formula & case & theory & remark & defect transition level above the valence band of Si$_{0.5}$Ge$_{0.5}$ for charge 0 → -1, without lattice relaxation after the transition [eV] & Franck-Condon shift in the final state of the 0 → -1 charge transition [eV] & mass-weighted displacement ΔQ between charge states 0 and -1 [amu^½ Å] \\
\hline
interstitial H near the interface of pseudomorphic Si0.5Ge0.5 on Si(001) & 7.4 Å into the Si0.5Ge0.5 from interface 1, bonded to 1 Ge + 1 Si at charge +1, bonded to 1 Si at charge -1 & hybrid DFT (HSE06) & one site in one model; one charge is only metastable; this method missed its lab check & 0.05 & 0.12 & 1.8 \\